DFT (PBEsol) run on Ca2Y2Au3 [R-3m, rhombohedral], neutral V_Ca, relative to the pure elements, supercell of 28 atoms finished: formation energy = 2.1 eV
DFT (PBEsol) run on PdCuSn4 [Fmmm, orthorhombic], neutral V_Pd, relative to the pure elements, supercell of 24 atoms finished: formation energy = 1.3 eV
WC run on La6P3As2Bi [P-1, triclinic], neutral As_i, relative to the pure elements, supercell of 36 atoms (remark: doubtful: it includes the strain energy of another functional's geometry) finished: formation energy = 0.9 eV
MS0 run on Sr2HfPtO6 [C2/m, monoclinic], neutral V_O (4-fold site), relative to the pure elements, supercell of 30 atoms (remark: doubtful: it includes the strain energy of another functional's geometry) finished: formation energy = 3.7 eV
r2SCAN meta-GGA run on Ba2HfFeO6 [Fm-3m, cubic], neutral Hf_Ba, relative to the pure elements, supercell of 30 atoms (remark: doubtful) finished: formation energy = -2.2 eV
SevenNet-0 (machine-learned potential) run on Rh3Ni3Cu2Al8 [P4/mmm, tetragonal], neutral Ni_Cu, relative to the pure elements, supercell of 32 atoms finished: formation energy = -0.9 eV
MACE-MPA-0 (machine-learned potential) run on In2Ga2Al3Sb7 [Imm2], neutral Ga-on-In antisite, 28-atom cell, from the pure elements finished: formation energy = -0.1 eV
HSE06 hybrid DFT run on In4Ga3P2As5 [R3m, rhombohedral], neutral V_As (site 4 of 5), relative to the pure elements, supercell of 42 atoms (remark: doubtful: it includes the strain energy of another functional's geometry) finished: formation energy = 2.7 eV
PET-OMAD-S (machine-learned potential) run on WMo3S6Te2 [Pm, monoclinic], neutral V_Mo (site 3 of 3), relative to the pure elements, supercell of 24 atoms (remark: doubtful: it includes the strain energy of another functional's geometry) finished: formation energy = 5.4 eV
DFT (PBEsol) run on HfZrNb2Sn2 [I4mm], neutral Nb-on-Sn antisite (next to 1 Hf, 4 Nb and 4 Zr), 30-atom cell, from the pure elements finished: formation energy = 3.0 eV
optB86b-vdW run on Li7AuN2 [Cmmm, orthorhombic], neutral V_Li (12-fold site), relative to the pure elements, supercell of 40 atoms (remark: doubtful: it includes the strain energy of another functional's geometry) finished: formation energy = 2.8 eV
HSE06 hybrid DFT run on Sn5Ge6Si5 [P1], neutral Sn-on-Ge antisite (site 5 of 6), 32-atom cell, from the pure elements (remark: doubtful: it includes the strain energy of another functional's geometry) finished: formation energy = 0.0 eV
N12 run on SrMgIn2Al [I-4m2, tetragonal], neutral V_Al, relative to the pure elements, supercell of 25 atoms (remark: doubtful: it includes the strain energy of another functional's geometry) finished: formation energy = 1.3 eV
DFT (PBEsol) run on RbAmCO5 [P6_3/mmc, hexagonal], neutral V_O (3-fold site), relative to the pure elements, supercell of 48 atoms finished: formation energy = 4.5 eV
HSE06 hybrid DFT run on Pt2Ni3CuAl6 [Amm2, orthorhombic], neutral Ni_Al (next to 6 Al, 2 Cu, 2 Ni and 4 Pt), relative to the pure elements, supercell of 24 atoms (remark: doubtful: it includes the strain energy of another functional's geometry) finished: formation energy = 1.0 eV
PET-OMat-S (machine-learned potential) run on HfCoAl5 [P4/mmm, tetragonal], neutral Co_Al (12-fold site), relative to the pure elements, supercell of 28 atoms finished: formation energy = -0.4 eV
SCAN run on In5Ga2As7 [P1, triclinic], neutral Ga_In (site 5 of 5), relative to the pure elements, supercell of 28 atoms (remark: doubtful: it includes the strain energy of another functional's geometry) finished: formation energy = 0.0 eV
WC run on Ba3ScTa2O9 [P-3m1, trigonal], neutral V_Ta, relative to the pure elements, supercell of 30 atoms (remark: doubtful: it includes the strain energy of another functional's geometry) finished: formation energy = 11.9 eV
r2SCAN meta-GGA run on ZrRhAs [P31m, trigonal], neutral V_Zr, relative to the pure elements, supercell of 27 atoms finished: formation energy = 2.6 eV
PET-MAD-S 1.6 (machine-learned potential) run on Au14CuGe [Amm2, orthorhombic], neutral V_Au (site 3 of 7), relative to the pure elements, supercell of 32 atoms finished: formation energy = 0.3 eV
r2SCAN meta-GGA run on Zr6NO [P-31c], neutral Zr vacancy, 32-atom cell, from the pure elements finished: formation energy = 3.4 eV
SG4 run on YB [R-3m, rhombohedral], neutral V_Y, supercell of 28 atoms, under boron-rich conditions (remark: doubtful: it includes the strain energy of another functional's geometry) finished: formation energy = 2.2 eV
rev-vdW-DF2 run on TaSn2Pt2Se10 [P-3m1, trigonal], neutral Ta_Pt, relative to the pure elements, supercell of 45 atoms (remark: doubtful: it includes the strain energy of another functional's geometry) finished: formation energy = -0.5 eV
PET-MAD-S 1.6 (machine-learned potential) run on Hf6PdAs2 [P31m], neutral As vacancy, 27-atom cell, from the pure elements finished: formation energy = 4.5 eV
optB88-vdW run on La3Pt2 [R-3, rhombohedral], neutral V_La (10-fold site), supercell of 30 atoms, under lanthanum-rich conditions (remark: doubtful: it includes the strain energy of another functional's geometry) finished: formation energy = 0.9 eV
SevenNet-l3i5 (machine-learned potential) run on Fe2PtNi [I4/mmm], neutral Fe vacancy, 32-atom cell, from the pure elements finished: formation energy = 1.1 eV
SevenNet-l3i5 (machine-learned potential) run on LaAu2AgAl2 [P-3m1, trigonal], neutral V_Ag, relative to the pure elements, supercell of 24 atoms finished: formation energy = 0.6 eV
HSE06 hybrid DFT run on YInAl2N4 [I-4, tetragonal], neutral V_In, relative to the pure elements, supercell of 40 atoms (remark: doubtful: it includes the strain energy of another functional's geometry) finished: formation energy = 5.5 eV
MACE-MPA-0 (machine-learned potential) run on Ga4As3Sb [I-42m], neutral Ga vacancy, 40-atom cell, from the pure elements finished: formation energy = 1.6 eV
DFT (PBEsol) run on MnPd14Cu [P4/mmm], neutral Pd vacancy (site 3 of 5), 32-atom cell, from the pure elements finished: formation energy = 1.7 eV
PBEsol+D3(BJ) run on As2SSe2 [P-1, triclinic], neutral Li_i, relative to the pure elements, supercell of 50 atoms (remark: doubtful: it includes the strain energy of another functional's geometry) finished: formation energy = -1.9 eV
HSE06 hybrid DFT run on CaPd2Ag4 [I4/mmm], neutral Pd vacancy, 28-atom cell, from the pure elements (remark: doubtful: it includes the strain energy of another functional's geometry) finished: formation energy = 1.6 eV